Q: What does ωB97X-D3(BJ) give for the gas-phase ligand-exchange reaction WOF4 + SiH(CH3)3 → WH(O)F3 + SiF(CH3)3?
A: The activation entropy at 298 K and 1 bar (from separated reactants, singlet path) is -171.2 J/(mol K) and the zero-point contribution to the activation enthalpy (from separated reactants, singlet path) is 4.4 kJ/mol.

Q: What does ωB97X-D3(BJ) give for the gas-phase ligand-exchange reaction SiH2Br2 + BH3 → SiH3Br + BH2Br?
A: The activation entropy at 298 K and 1 bar (from separated reactants, singlet path) is -150.0 J/(mol K) and the zero-point contribution to the activation enthalpy (from separated reactants, singlet path) is 14.2 kJ/mol.

Task: estimate the ωB97X-D3(BJ) result for the gas-phase ligand-exchange reaction MoH(O)2Br + SiH4 → MoH2(O)2 + SiH3Br.
Answer: activation entropy at 298 K and 1 bar (from separated reactants, singlet path) -145.5 J/(mol K) and zero-point contribution to the activation enthalpy (from separated reactants, singlet path) 7.6 kJ/mol

Task: estimate the ωB97X-D3(BJ) result for the gas-phase ligand exchange RhHCl2 + SiH4 → RhH2Cl + SiH3Cl.
Answer: activation entropy at 298 K and 1 bar (from separated reactants, triplet path) -150.6 J/(mol K) and zero-point contribution to the activation enthalpy (from separated reactants, triplet path) 6.2 kJ/mol

Task: estimate the ωB97X-D3(BJ) result for Pt(CH3)2(CO)2 + HI → Pt(CH3)I(CO)2 + CH4 (gas-phase protonolysis).
Answer: activation entropy at 298 K and 1 bar (from separated reactants, singlet path) -147.4 J/(mol K) and zero-point contribution to the activation enthalpy (from separated reactants, singlet path) 1.7 kJ/mol

Task: estimate the ωB97X-D3(BJ) result for the gas-phase abstraction Rh(MeCp)(chd) + Br → Rh(cyclo[C(CH2)CHCHCHCH])(chd) + HBr (chd: 1,3-cyclohexadiene).
Answer: activation entropy at 298 K and 1 bar (from separated reactants, doublet path) -134.3 J/(mol K) and zero-point contribution to the activation enthalpy (from separated reactants, doublet path) -16.9 kJ/mol

Q: What does ωB97X-D3(BJ) give for the vapor-phase protonolysis Rh(C5H4Et)(CO)2 + N2H4 → Rh(NH2NH)(CO)2 + C5H5Et (EtCpH: 1-ethylcyclopentadiene)?
A: The activation entropy at 298 K and 1 bar (from separated reactants, singlet path) is -168.7 J/(mol K) and the zero-point contribution to the activation enthalpy (from separated reactants, singlet path) is -5.6 kJ/mol.

Q: What does ωB97X-D3(BJ) give for the gas-phase ligand exchange MoCp2Cl2 + Si2H6 → MoHCp2Cl + SiH3SiH2Cl?
A: The activation entropy at 298 K and 1 bar (from separated reactants, singlet path) is -177.1 J/(mol K) and the zero-point contribution to the activation enthalpy (from separated reactants, singlet path) is 4.9 kJ/mol.